Computed values

According to HSE06+D3(BJ), C16H14IN3S2 (P1, no. 1) has a calculated smallest direct gap of 3.804 eV.

At the HSE12 level, MgMnF6 (magnesium manganese fluoride) (Fm-3m, no. 225) (spins up-down-up-down) shows a calculated band gap of 5.74 eV.

According to DFT-PBEsol, the Cu-Ag compound Cu8Ag3 (C2/m, no. 12) has a volume of 12.9 Å³/atom.

According to EAM (force field), the Fe-Co-Pt compound Fe2Co3Pt4 (C2/m, no. 12) (remark: without LO-TO splitting) has a highest zone-center phonon frequency of 247 cm-1.

At the rSCAN level, CoAs (cobalt arsenide) (P63/mmc, no. 194) shows a density of states within about 0.2 eV of the Fermi level of 0.578 states/eV per atom and a mean Fermi velocity of 5.198 10⁵ m/s.

According to DFT-PBEsol, Ba2LaIrO6 (barium lanthanum iridium oxide) (C2/m, no. 12) (-1% biaxial strain in the (001) plane) has a density of states within about 0.2 eV of the Fermi level of 0.350 states/eV per atom, a spin polarisation near the Fermi level of -90.62 %, a largest spin moment on one atom of 0.837 μB, an energy relative to the unstrained cell of 1.444 meV/atom and a mean in-plane stress, positive in tension of -1.409 GPa.

According to DFT-PBEsol, K2Au2TiSe4 (C222) (on the lattice of K2Ag2TiSe4) has an onset of strong absorption (10 per μm) of 1.754 eV, a reflectance at 589 nm of 34.28 %, a refractive index at 589 nm of 3.487, an extinction coefficient at 589 nm of 1.044, a refractive index at 193 nm of 1.961 and an extinction coefficient at 193 nm of 1.482.

At the DFT-PBEsol level, Pt2NbGe2 (platinum niobium germanide) (I4/mmm, no. 139) (remark: without LO-TO splitting) shows a highest zone-center phonon frequency of 340 cm-1.

According to SCAN, SiO2 (P6322) has a mean electron effective mass of 0.58 m_e. When SiO2 (amorphous) is measured, the electron mass is 0.5 m_e (film, tunnelling effective mass, thermally grown thin oxide, Fowler-Nordheim tunnelling).

According to PET-OMat-S (machine-learned potential), VMnSrBaO6 (F-43m, no. 216) has a volume of 12.5 Å³/atom.

At the GFN1-xTB (tight binding) level, Ga4P3Bi (I-42m) shows a shear modulus (Hill average) of 28.60 GPa, a Young's modulus (Hill average) of 73.53 GPa, an elastic constant C11 of 84.58 GPa, an elastic constant C12 of 43.52 GPa, an elastic constant C13 of 43.42 GPa and an elastic constant C33 of 84.37 GPa.

At the GW (G0W0 from r2SCAN) level, ZnPbHg6S8 (zinc lead mercury sulfide) (Pm, no. 6) shows a calculated smallest direct gap of 1.291 eV.

At the PET-OMat-S (machine-learned potential) level, the Ti-Mo-Ni-Al compound TiMoNiAl5 (P2, no. 3) shows a shear modulus (Hill average) of 76.03 GPa, a Young's modulus (Hill average) of 190.7 GPa, a Poisson's ratio (Hill average) of 0.254, a longitudinal speed of sound in a polycrystal of 6.971 km/s, a transverse speed of sound in a polycrystal of 4.004 km/s and an elastic Debye temperature of 539.6 K.

According to DFT-HSE06, MgCd3Te4 (magnesium cadmium telluride) (I-42m, no. 121) (+0.75% biaxial strain in the (110) plane) has a volume of 35.2 Å³/atom.

At the DFT-PBEsol level, PbBi2HfO6 (lead bismuth hafnium oxide) (R3, no. 146) shows a formation energy of -1.90 eV/atom.

According to DFT-HSE06, Sr4SnS5 (I4/m) has a volume of 27.1 Å³/atom.

At the DFT-r2SCAN level, Lu5Se4O (I4/mmm) shows a formation energy of -1.90 eV/atom.

At the WC level, Zr2TiCo2Si3 (zirconium titanium cobalt silicide) (Cmc21, no. 36) (+1% biaxial strain in the (001) plane) shows a density of states within about 0.4 eV of the Fermi level of 0.795 states/eV per atom.

According to DFT (LDA), the Ca-Mg-Ga compound CaMgGa4 (P6/mmm, no. 191) (on the lattice of SrMgGa4) has a calculated band gap of 0.00 eV.

At the PET-MAD-S 1.6 (machine-learned potential) level, ZnIn2SnN4 (zinc indium tin nitride) (Pm, no. 6) shows a volume of 14.6 Å³/atom.

At the optB88-vdW level, Mn2Ge (P63/mmc) (spins alternating (11-20) planes) shows a density of states within about 0.4 eV of the Fermi level of 0.967 states/eV per atom, a largest spin moment on one atom of 2.521 μB and an energy relative to the ferromagnetic start of 0.21 meV per Mn atom.

According to PET-MAD-S 1.6 (machine-learned potential), SrWF6 (strontium tungsten fluoride) (C2/m, no. 12) (remark: doubtful: it relaxed to a cell whose proportions differ from the given one's by over 8%) has a lowest optical phonon at the zone centre (negative if imaginary) of 65.91 cm⁻¹.

At the DFT-r2SCAN level, SrPdPt2O6 (Cmmm) shows an elastic Debye temperature of 374.6 K.

At the MACE-MPA-0 (machine-learned potential) level, the Mn-Fe compound MnFe3 (Fm-3m, no. 225) shows a volume of 11.3 Å³/atom.

According to v2-sregTM, In3AlNAs3 (P3m1) (on the lattice of Ga3AlNAs3) has a calculated band gap of 0.00 eV.

At the DFT-HSE06 level, rock-salt CdSe (+5.4% shear strain between [110] and [001]) shows an energy relative to the unstrained cell of 6.504 meV/atom and a shear stress of 1.671 GPa.

At the PET-OMAD-S (machine-learned potential) level, the Nb-Ru-Al compound NbRu5Al4 (P4/mmm, no. 123) shows a formation energy of -0.61 eV/atom.

At the DFT-PBEsol level, YAuSnS3 (yttrium gold tin sulfide) (Cmcm, no. 63) (-0.75% biaxial strain in the (001) plane) shows a mean electron effective mass of 0.33 m_e.

At the SevenNet-0 (machine-learned potential) level, the V-Fe-Co compound V10FeCo (I4/mmm, no. 139) shows an elastic constant C11 of 204.8 GPa, an elastic constant C12 of 183.7 GPa, an elastic constant C13 of 149.3 GPa, an elastic constant C33 of 251.3 GPa and an elastic constant C44 of -59.13 GPa.

At the DFT-r2SCAN level, the Ta-V-Co compound Ta5VCo10 (Immm, no. 71) (-1.5% biaxial strain in the (001) plane) (remark: doubtful: it relaxed to a cell whose proportions differ from the given one's by over 8%) shows a density of states within about 0.4 eV of the Fermi level of 0.565 states/eV per atom, a spin polarisation near the Fermi level of 36.93 %, a largest spin moment on one atom of 1.572 μB, an energy relative to the unstrained cell of 6.866 meV/atom and a mean in-plane stress, positive in tension of -5.819 GPa.

According to r2SCAN+D3(BJ), C2H4O2SSe (Pc) (at 6 GPa) has a lowest optical phonon at the zone centre (negative if imaginary) of 45.56 cm⁻¹.

At the DFT-r2SCAN level, ZrTiPd2 (P4/mmm) shows a lattice constant a of 3.102 Å, a lattice constant c of 7.078 Å, a density of 8.583 g/cm³, a mean distance to the nearest neighbour of 2.741 Å, a shortest distance from Zr to its first shell of neighbours of 2.995 Å and a longest distance from Zr to its first shell of neighbours of 3.102 Å.